Computed values

crystal  space group  case  theory  remark  net p spin on the atom (in its PAW sphere) [electrons]
low quartz (silica)  -  pair made of Zr replacing Si and an O monovacancy, charge +1, spin 1/2, about C1 symmetry, nucleus: O with 2 Si at 1.59 to 1.64 Å, 1.59 Å from the atom with the most spin  DFT-HSE06  this charge is never the stable one  0.043
tetragonal rutile tin dioxide  -  N replacing O, charge 0, spin 1/2, about C2v symmetry, nucleus: N with 3 Sn at 2.10 to 2.11 Å, part of the defect and with the most spin  DFT-HSE06  -  0.588
sinoite (disilicon dinitride oxide)  -  pair made of F replacing O and a Si monovacancy, charge -1, spin 1, about C1 symmetry, nucleus: N with 2 Si at 1.64 to 1.65 Å, 3.1 Å from the atom with the most spin  DFT-HSE06  -  0.108
bixbyite indium(III) oxide  -  N replacing O, charge +3, spin 1, about C1 symmetry, nucleus: O with 1 N at 1.26 Å and 1 In at 2.37 Å, 1.26 Å from the atom with the most spin  DFT-HSE06  -  0.469
monoclinic HfO2  P21/c  Na on Hf's site, charge -2, spin 1/2, about C1 symmetry, nucleus: O with 1 O at 2.15 Å and 4 Hf at 2.19 to 2.31 Å, 2.15 Å from the atom with the most spin  DFT-HSE06  this charge is never the stable one  0.233
zincite (zinc oxide)  -  Sn replacing Zn, charge +1, spin 1/2, about C3v symmetry, nucleus: O with 4 Zn at 1.96 to 1.99 Å, 3.79 Å from the atom with the most spin, mean of 9 alike  DFT-HSE06  probably depends on the cell's size  0.003
α-aluminum oxide  -  Ga replacing Al, charge -1, spin 1/2, about C3 symmetry, nucleus: O with 3 Al at 1.81 to 1.92 Å, 2.26 Å from the atom with the most spin, mean of 3 alike  DFT-HSE06  this charge is never the stable one  0.024
InGaZnO4 (IGZO)  #10  pair made of a F interstitial defect and a H interstitial defect, Ga and Zn ordered in rows, charge +1, spin 1/2, about C1 symmetry, nucleus: O with 1 Ga at 1.91 Å and 2 Zn at 2.01 to 2.02 Å, with the most spin  DFT-HSE06  a lower, rearranged state exists  0.504
HfSiO4  I41/amd  Si on Hf's site, charge +2, spin 1, about C1 symmetry, nucleus: O with 1 Si at 1.72 Å and 1 Hf at 2.38 Å, with the most spin  DFT-HSE06  a lower, rearranged state exists  0.694
wurtzite aluminum nitride  #186  pair made of C replacing N and a H interstitial defect, charge +1, spin 1/2, about Cs symmetry, nucleus: N with 4 Al at 1.84 to 1.92 Å, 3.18 Å from the atom with the most spin  DFT-HSE06  -  0.035
beta-Si3N4  P63/m  interstitial N, charge 0, spin 1/2, about Cs symmetry, nucleus: N with 1 N at 1.31 Å and 2 Si at 1.68 to 1.83 Å, part of the defect and with the most spin  DFT-HSE06  -  0.292
β-Ga2O3  C2/m  vacancy of Ga, charge -1, spin 1, on the Ga site with 4 O at a mean 1.84 Å, about C2h symmetry, nucleus: O with 2 Ga at 1.97 to 1.98 Å, with the most spin, mean of 2 alike  DFT-HSE06  -  0.733
baddeleyite (zirconium dioxide)  -  N interstitial defect, charge +2, spin 1/2, about C1 symmetry, nucleus: O with 4 Zr at 2.10 to 2.27 Å, 2.46 Å from the atom with the most spin  DFT-HSE06  -  0.015
rutile TiO2  P42/mnm  interstitial H next to interstitial H, charge 0, spin 1, about C1 symmetry, nucleus: O with 3 Ti at 1.89 to 2.04 Å and 1 H at 2.02 Å, 5.73 Å from the atom with the most spin  DFT-HSE06  -  -0.008
α-quartz germania  #152  oxygen divacancy, charge +1, spin 1/2, about C1 symmetry, nucleus: O with 2 Ge at 1.73 to 1.76 Å, 3.47 Å from the atom with the most spin  DFT-HSE06  this charge is never the stable one  0.036
HfZrO4  Pc  interstitial O next to interstitial O, polar orthorhombic phase, Hf and Zr in alternate (001) planes, charge -1, spin 1/2, about C1 symmetry, nucleus: O with 1 O at 2.01 Å, 2 Hf at 2.06 to 2.46 Å and 1 Zr at 2.10 Å, part of the defect and with the most spin  DFT-HSE06  this charge is never the stable one  0.477